DFT results

MnCoIr6 [P4/mmm] by r2SCAN + spin-orbit coupling => Co orbital moment for magnetization along the c axis 0.075 μ_B, mL(Co) with spins along the a direction 0.067 μ_B